DFT results

- ZrIrSb (space group P-62m): HSE06 atomic volume 19.3 Å³ per atom